Calculations on Pd (space group Fm-3m) with PBE0 yield a spin moment of palladium of 0.51 μB.